| formula | system | method | remark | result |
|---|---|---|---|---|
| acetylacetone (enol) adsorbed on bare α-Al2O3(0001) | intact molecule, surface coverage 0.73 nm^-2 | ωB97M-V//r²SCAN+rVV10 | at best metastable, as a reacted form is lower in r2SCAN+rVV10 | adsorption energy (negative if bound) -2.17 eV |
| F on O's site in a stack of amorphous Al2O3 between W(110) electrodes | 1.9 Å from the electrode's outer plane at interface 1, at a site bonded to 1 Al + 3 W, 8.8×10¹³ per cm² | DFT (r2SCAN) | one site in one model; not checked against measurements | formation energy at the electrode's Fermi level (against F2 molecules and O2 molecules) 0.03 eV |
| bond scission of adsorbed CH3CH2I that gives C2H5* and I* on rhodium (111) | - | optB88-vdW//rev-vdW-DF2 | the same calculation in rev-vdW-DF2 missed its lab check | activation barrier from the adsorbed reactant 0.40 eV; energy of the transition state relative to the gas-phase reactant -0.92 eV |
| amorphous phase of In-Ga-Zn-O with 4:1:1 cation stoichiometry | Ga atom (bonded to 5 O; 3.94 Å from the defect) at an O vacancy holding two H (charge +2; as one H on metal and a hydroxyl; the missing O was bonded to 2 In, 1 Ga and 1 Zn; nearest metals In at 1.6 Å, Ga at 2.4 Å, In at 2.5 Å, Zn at 2.8 Å and In at 3.7 Å) | DFT (r2SCAN) | such values missed their lab check; a learned potential made the glass | quadrupole coupling C_Q of ⁷¹Ga 12.6 MHz; field-gradient asymmetry η 0.88 |
| (111)-oriented TiN with O on every N site of the next growth layer and H attached to one of every three such O atoms | Mo atom (bonded to 6 F, and to Ti of the surface) of intact adsorbed MoF6, θ = 1.08 nm⁻² | r²SCAN ΔSCF on r²SCAN+rVV10 geometries | its lab check passed, but had no case like this; an idealized termination; may be in another magnetic state; its calibration, in a metal, may not carry over; a bond of the surface opens; less sure for a transition metal in a compound | core-level Mo 3d5/2 binding energy (from the Fermi level, calibrated to one measured line) 229.28 eV |
| bare NiSi(010), in the setting Pnma, whose b is the shortest axis | Cl atom (bonded to Al, and to Si of the surface) of intact adsorbed AlMe2Cl, coverage 0.89 per nm² | RPBE ΔSCF on r²SCAN+rVV10 geometries | its lab check passed, but had no case like this; the thin slab distorts; the surface is metastable, as it has a lower form; at best metastable, as a reacted form is lower | core-level Cl 2p3/2 binding energy (from the Fermi level, calibrated to one measured line) 199.38 eV |
| gas-phase reaction MgCpF → MgCp + F | - | CCSD(T)//PBE0-D3(BJ) | not checked against measurements | bond dissociation enthalpy at 298 K 590.4 kJ/mol |
| H/Ge(110) | reaction SnH4(g) + H* → SnH3* + H2(g) (exchange with a surface group; the two bonds swap partners) at a surface Ge atom, A = 1.36 nm² per surface cell | ωB97M-V//r²SCAN+rVV10 | not checked against measurements; other bonds change too; the product isn't quite the equation's | reverse barrier (from the adsorbed products) 1.79 eV |
| polar orthorhombic (Pca21) ZrO2 with Mg on 3.12% of the cation sites and compensating vacancies on 1.56% of the O sites | clamped to the polar phase's (001) plane at -1% biaxial strain, in its own lowest orientation, one quasi-random Zr31MgO63 cell | HSE06 on r²SCAN+rVV10 geometries | not checked against measurements | energy relative to the polar Pca21 film 0.0 meV per formula unit |
| the gas-phase dissociation SiCl3(OSiH3) → SiCl3 + SiH3O | - | PBE0-D3(BJ)//ωB97X-D3(BJ) | not checked against measurements | bond dissociation energy at 0 K 5.49 eV |
| uncovered (111) face of CoSi2 with a terminal silicon–cobalt–silicon trilayer | Si atom (in C6H18N3Si; bonded to 3 N, and to Co of the surface) of reacted SiH(NMe2)3 (split into C6H18N3Si (on Co and Si) and H (on Co)), θ = 0.91 nm⁻² | PBEsol ΔSCF on r²SCAN+rVV10 geometries | its lab check passed, but had no case like this; other products may be lower | core-level Si 2p3/2 binding energy (from the Fermi level, calibrated to one measured line) 101.32 eV; core-level Si 2p3/2 binding-energy shift (relative to the substrate's own line) 1.74 eV |
| an isolated pair of neutral Li and B atoms | lowest electronic state found, relative to the separate atoms | scalar-relativistic r²SCAN | not checked against measurements | interaction energy (0.6 Å apart) 35.33 eV; interaction energy (0.7 Å apart) 22.77 eV; interaction energy (0.8 Å apart) 15.61 eV; interaction energy (0.9 Å apart) 11.03 eV; interaction energy (1 Å apart) 7.771 eV; interaction energy (1.1 Å apart) 5.306 eV |
| amorphous HfO2 film with TiN(001) top and bottom electrodes and 5.2 × 10¹⁴ cm⁻² of extra oxygen | N atom (bonded to 5 Ti at 2.08 to 2.13 Å; 3.2 Å from the defect's centre; in the electrode's outer plane) at Cl on O's site (2.3 Å into the amorphous HfO2 from the electrode's outer plane) in a stack | PBEsol ΔSCF on r²SCAN geometries | atoms' shifts narrowly missed their lab check; one small model of the interface; the stack has a lower, rebuilt form | core-level N 1s binding energy (from the Fermi level, calibrated to one measured line) 396.87 eV; core-level N 1s binding-energy shift (relative to the mean line inside the electrode without the defect) -0.62 eV; initial-state part of the N 1s shift (relative to the mean line inside the electrode without the defect) -0.52 eV; final-state (screening) part of the N 1s shift (relative to the mean line inside the electrode without the defect) -0.10 eV |
| gas-phase oxidative addition Ru(C2H5)Cp(CO) + CH4 → RuH(C2H5)(CH3)Cp(CO) | - | transition-state theory with Eckart tunneling on r²SCAN-D4//ωB97X-D3(BJ) | the same calculation in ωB97M-V missed its lab check on rates; a lower saddle may exist; may be far slower at low pressure | log10 of the rate constant in cm³ molecule⁻¹ s⁻¹ (100 °C, high-pressure limit) -22.1; log10 of the rate constant in cm³ molecule⁻¹ s⁻¹ (200 °C, high-pressure limit) -20.2; log10 of the rate constant in cm³ molecule⁻¹ s⁻¹ (300 °C, high-pressure limit) -18.9; log10 of the rate constant in cm³ molecule⁻¹ s⁻¹ (400 °C, high-pressure limit) -18.0 |
| a-InGaZnO4 model prepared by cooling at 3 K/ps | O atom (bonded to 1 In, 1 Ga and 2 Zn at 1.81 to 2.19 Å), pristine, quenched model 8 | r²SCAN with semicore states | such values missed their lab check; a learned potential made the glass; the sign means little, as η is near 1 | quadrupole coupling C_Q of ¹⁷O 2.66 MHz |
| gas-phase dissociation WCl5(PMe3)⁺ → WCl5 + PMe3⁺ | - | ωB97M-V//ωB97X-D3(BJ) | not checked against measurements; far from the other functionals | dissociation energy at 0 K 1.35 eV |